Q: What does DFT (PBE) give for Li3NaCl4 [Pm-3m, no. 221] (remark: doubtful: it includes the strain energy of another functional's geometry)?
A: The NaCl–LiCl mixing energy (Fm-3m endmembers as reference) is 31.28 meV per atom.